First-principles data

[DFT-r2SCAN] CaMgAgAu4 (space group I-4m2, no. 119): V/N = 19 A^3/atom
[DFT-PBEsol] In3Ga2As4Sb(010) surface (space group Cm, no. 8), 4.2-Å-thick slab: IP = 5.1 eV
[DFT-HSE06] CdIn2SnO6 (space group R3, no. 146): calculated maximum gap around the Fermi energy = 2.568 eV, calculated energy of the lowest unoccupied state relative to the highest occupied state = 2.568 eV
[DFT-PBEsol] MgCd2Zn3S6(10-10) surface (space group P31m, no. 157), 11.7-Å-thick slab: IP = 6.2 eV
[DFT-r2SCAN] Zr5P2Se4 (space group C2/m, no. 12), neutral P_Zr (site 3 of 3), 33-atom supercell, referenced to the pure elements (remark: doubtful: it includes the strain energy of another functional's geometry): defect formation energy = 4.1 eV
[r2SCAN+SOC] Ta2RuN3(10-10) surface (space group P-62m, no. 189), 13.3-Å-thick slab: work function Φ = 4.8 eV
[DFT-r2SCAN] RbTlS (space group P3m1, no. 156), I_S, sublattice concentration 1/9: calculated maximum gap around the Fermi energy = 1.759 eV, calculated energy of the lowest unoccupied state relative to the highest occupied state = 0.000 eV
[DFT-HSE06] SrFeN2 (space group P21/c, no. 14) (remark: doubtful: it includes the strain energy of another functional's geometry): E_f = -0.1 eV atom⁻¹
[DFT-r2SCAN] TiWMoAl(110) surface (space group F-43m, no. 216), 4.4-Å-thick slab: work function Φ = 4.6 eV
[DFT-r2SCAN] MgZnV2O6 (space group Amm2, no. 38): highest spin moment of any atom = 1.035 μB, mixing enthalpy with respect to Cmcm MgVO3 and Cmcm ZnVO3 = -0.435 meV per atom
[DFT-HSE06] ZrInSb2 (space group Amm2): density of states within about 0.2 eV of the Fermi energy = 0.243 states/eV per atom, mean carrier speed at the Fermi energy = 8.613 10⁵ m/s
[HSEsol] CdTiTeO6 (space group P312), (11-20) surface, 10.3 Å film: conduction band minimum below the vacuum level = 5.0 eV